Computed values

## the reaction MoO2I2* + Al* → MoO2I* + AlI* on Mo(321) precovered with 5.4 Al per nm², 1.11 nm² cell
harmonic transition-state theory on rev-vdW-DF2 results
remark: this method missed its lab check on clean surfaces' barriers; it may split as it lands; may be too fast, as any rise to the separated fragments isn't counted
log10 of the forward rate constant in s⁻¹ (200 °C, per site at unit coverages): 11.0
log10 of the forward rate constant in s⁻¹ (300 °C, per site at unit coverages): 11.3
log10 of the forward rate constant in s⁻¹ (400 °C, per site at unit coverages): 11.5

## the reaction cyclo[C(CH2CH3)CH(O)CHCHCHCH]* → PhEt* + O* on Ru(10-11), PhEt: ethylbenzene
harmonic transition-state theory on optB88-vdW//rev-vdW-DF2 results
remark: the same calculation in rev-vdW-DF2 missed its lab check on barriers
log10 of the forward rate constant in s⁻¹ (200 °C): 9.0
log10 of the forward rate constant in s⁻¹ (300 °C): 9.7
log10 of the forward rate constant in s⁻¹ (400 °C): 10.2
log10 of the backward rate constant in s⁻¹ (300 °C, per site at unit coverages): -1.4